Simulation summary

1. Fe3Pt2Ni(100) surface (No. 12), 12.8 Å film: HSE density of states within about 0.2 eV of the Fermi level 0.357 states/eV per atom, spin polarisation near the Fermi level -32.62 %, largest spin moment on one atom 3.506 μB
2. ordered Mg0.75Zn0.25O(100) surface (No. 44), 7.0 Å film: HSE ionization energy 6.06 eV
3. Ta3Nb4C2N5 (P3m1): PET-OMat-S (machine-learned potential) formation energy -0.94 eV/atom
4. VIr3In2(101) surface (No. 123), 5.6 Å film: GGA-PBEsol mean distance to the nearest neighbour 2.580 Å, distance between the film's outermost nuclei 4.815 Å, shortest distance between two atoms 2.412 Å
5. SrYAgSe3 (No. 63), P at the Se position (5-fold site), 1 in 18: GGA-PBEsol substitution energy 2.26 eV
6. Rb3K2AuBi2 (No. 166), neutral Rb-on-Au antisite defect, 32-atom cell, from the pure elements: TM (remark: doubtful: it includes the strain energy of another functional's geometry) formation energy 1.17 eV
7. CaRhNiSi2 (No. 119), neutral O interstitial, 25-atom cell, from the pure elements: vdW-DF-cx (remark: doubtful: it includes the strain energy of another functional's geometry) formation energy -2.32 eV
8. La6Ni4N6Sb3P (No. 38): GGA-PBEsol density of states within about 0.4 eV of the Fermi level 0.319 states/eV per atom, energy of mixing from La3Ni2N3P2 and La3Ni2N3Sb2 in the I4/mmm structure 4.193 meV/atom
9. Ti4CN2 (No. 1): BEEF-vdW density of states within about 0.4 eV of the Fermi level 0.387 states/eV per atom
10. Mg4AgGa5(101) surface (No. 123), 8.9 Å film: PET-OMat-S (machine-learned potential) surface energy 0.64 J/m2
11. Sc2ZnGa (P4/mmm), In substituting for Ga, 1 in 8: r²SCAN lattice constant a 4.724 Å, lattice constant c 3.358 Å, mean distance from the doped site to its 8 nearest neighbours 2.975 Å, change in volume per atom 1.332 %
12. HfNb3CN2 (Imm2), (100) surface, 11.0 Å film: r²SCAN surface energy 1.85 J/m2
13. ordered Hf0.5Ti2.5N2 (No. 2), neutral missing N atom (next to 1 Hf and 5 Ti), 30-atom cell, from the pure elements: r²SCAN formation energy 4.28 eV
14. Pd5Ag2(001) surface (No. 15), 7.1 Å film: r²SCAN mean distance to the nearest neighbour 2.706 Å, distance between the film's outermost nuclei 6.370 Å, shortest distance between two atoms 2.644 Å
15. Sr2ZnO2I2 (No. 139), freestanding sheet, 3 layers: GGA-PBEsol computed smallest direct gap 2.648 eV
16. Y2CrMoCSi2 (No. 8): GGA-PBEsol formation energy -0.64 eV/atom